First-principles data

| crystal | symmetry | system | functional | remark | result |
|---|---|---|---|---|---|
| HfTiNb2Ge2 | I4mm | - | TM | - | N(E) within ~0.2 eV of EF 0.516 states/eV per atom |
| Nb2CN | P63/mmc, #194 | substitutional phosphorus impurity at the carbon site, 1 in 8 | r2SCAN | - | lattice constant a 3.157 Å; cell length c 10.68 Å; mean dopant-site bond length (CN = 6) 2.463 Å; relative change in volume per atom 2.692 % |
| Ca3Pd2Au(0 1 0) surface | Cmmm, #65 | 22.2 Å film | PBEsol | - | WF 2.82 eV |
| SnSeS | - | isolated sheet | PET-OMAD-S (machine-learned potential) | doubtful: the cell and its end members may not have kept one structure | enthalpy of mixing from the two-dimensional end members SnS2 and SnSe2 of the same structure type 5.972 meV/atom |
| Ca4RhAu3(10-10) surface | R-3m, #166 | 4.3 Å film | r2SCAN | - | mean NN distance 2.853 Å; extent of the slab's atomic coordinates along the surface normal 5.084 Å; smallest interatomic separation 2.628 Å |
| orthorhombic MnAl6 | - | substitutional cadmium impurity at the manganese site, 1 in 6 | rMS-RPBEl | doubtful: it includes the strain energy of another functional's geometry | ΔE_sub 2.82 eV |
| BaSn2F5I | Pmma, #51 | neutral barium vacancy defect, 36-atom cell | r2SCAN | - | mean outward relaxation of the nearest neighbours around the defect 0.172 Å; maximum host-atom displacement 0.393 Å |
| Sc5Al3 | P4/mmm | - | PET-OMAD-S (machine-learned potential) | - | bulk modulus K 63 GPa |
| Sr3Al2Si2(0 1 0) surface | Immm, #71 | 7.1 Å film | HSE06 | - | N(E) within ~0.2 eV of EF 0.470 states/eV per atom |
| Ba4SbTe2Cl | I4/mmm | (100) surface, 6.9 Å film | N12 | - | ionization potential (IP) 3.01 eV |
| Li5PbNb2O8 | P2, #3 | far pair | PBEsol | doubtful: the cell, or its vacuum, may be too small for this result | E_int of the pair (< 0 for attraction) -0.795 eV |
| Ba4Cu2Au | C2/m, #12 | - | r2SCAN+SOC | - | N(E) within ~0.4 eV of EF 0.766 states/eV per atom |